Calculated properties

[PET-OMat-S (machine-learned potential)] Co3Ge2SeS in R3m: G_VRH = 53.40 GPa, Young's modulus (Voigt–Reuss–Hill average) = 136.0 GPa, highest Gamma-point phonon wavenumber of the calculated cell = 435.0 cm⁻¹
[DFT (PBEsol)] Mn2Sb in P4/nmm, (100) surface, 9.7 Å film (remark: not the ground state; doubtful: the cells may differ in a second way, such as a distortion that only some of them made, so their differences needn't come from the stated change): net spin moment = 1.57 μB/atom
[DFT (PBEsol)] (100)-oriented ordered In0.5Ga0.5P surface in Pmn2_1, film thickness 4.0 Å: mean NN distance = 2.338 angstrom, height difference between the highest and lowest nuclei in the film = 2.585 angstrom, separation of the closest pair of atoms = 2.286 angstrom
[r2SCAN meta-GGA] (11-20)-oriented NiPd2IrSi2 surface in P3m1, film thickness 5.9 Å: N(E) within ~0.2 eV of EF = 0.460 states/eV per atom
[PBE+D3(BJ)] Zn2CdMgTe4 in Cm: conduction-band effective mass = 0.09 m_0
[HSE06 hybrid DFT] ZrS2, two-dimensional crystal, in-plane strain εxx = εyy = +1%: valence band maximum below the vacuum level = 7.10 eV
[SevenNet-0 (machine-learned potential)] InSc5N6 in P-3m1, neutral Sc-site vacancy (site 1 of 3), 36-atom cell, μi = μi(pure element): ΔEf = 7.13 eV
[DFT-LDA] Cd4ZnS4Se in Cm (remark: doubtful: it includes the strain energy of another functional's geometry): ΔEf = -0.66 eV per atom
[optB88-vdW] (100)-oriented ZrHfSr2O6 surface in I4/m, film thickness 11.5 Å: valence band maximum below the vacuum level = 5.97 eV
[DFT (PBEsol)] ZrMnO3 in R-3: maximum local spin moment = 4.000 μ_B
[SevenNet-l3i5 (machine-learned potential)] Ni2TlS2 in I4/mmm, (101) surface, 7.1 Å film: surface energy σ = 0.16 J m⁻²
[PBE0+D3(BJ)-ATM] (110)-oriented rutile TiO2 surface in P4_2/mnm, film thickness 6.5 Å: calculated band-gap energy = 4.79 eV [lab value: bulk TiO2 (rutile, P42/mnm): band gap = 3.0 eV (direct)]
[DFT (PBE)] WInAl5O12 in P1: ρ = 5.493 g/cm³, mean NN distance = 1.895 angstrom, unit cell dimension a = 5.658 angstrom, b = 5.793 angstrom, lattice parameter c = 6.050 angstrom, average bond length from In to its 6 closest atoms = 2.185 angstrom
[DFT-LDA] NiBi2 in C2/m, (001) surface, 5.5 Å film: N(E) within ~0.2 eV of EF = 0.532 states/eV per atom
[DFT (PBE)] ordered Hf0.5Ti0.5Si2 in Amm2: N(E) within ~0.4 eV of EF = 0.275 states/eV per atom
[r2SCAN meta-GGA] CaPd5Se in P4/mmm, Al on the Ca site, 1 out of 4: energy of substitution = -0.17 eV
[DFT (PBE)] Hf2TiVO8 in Pm, Nb substituting for Hf (site 2 of 2), 1 in 4: unit cell dimension a = 6.286 angstrom, b = 3.936 angstrom, lattice parameter c = 9.000 angstrom, average nearest-neighbor distance at the 5-coordinate dopant site = 1.946 angstrom, per-atom volume change ΔV/V0 = -0.125 %
[PBE+D3(BJ)] Na3PS4 in I-43m, (001) surface, 6.9 Å film: electron affinity = 3.29 eV
[PET-MAD-S 1.6 (machine-learned potential)] Al3Sc2YN6 in Cm: highest Gamma-point phonon wavenumber of the calculated cell = 770.5 cm⁻¹, mixing enthalpy with respect to C2/m YSc5N6 and C2/m YAl5N6 = 100.0 meV atom⁻¹
[DFT (PBE)] NiSi, (100)-oriented film, ~8 Å thick, outermost Si replaced by Ge: N(E) within ~0.2 eV of EF = 0.553 states/eV per atom
[DFT (PBE)] ScGaO3 in C2/m (remark: doubtful): harmonic average of the effective mass of holes over crystal directions = 1.458 m_0
[DFT (PBEsol)] CdMg3S3Se in R3m: ΔEf = -1.17 eV per atom
[DFT (PBE)] ZrTiO4 in I-4m2, (100) surface, 7.8 Å film: valence band maximum below the vacuum level = 6.81 eV
[AM05] K4HgAsP in R3m: harmonic average of the effective mass of holes over crystal directions = 1.995 m_0, G_VRH = 9.10 GPa, Young's modulus (Voigt–Reuss–Hill average) = 23.29 GPa, highest Gamma-point phonon wavenumber of the calculated cell = 332.2 cm⁻¹, mixing enthalpy with respect to R-3m K4HgAs2 and R-3m K4HgP2 = 0.932 meV atom⁻¹, VRH Poisson's ratio = 0.279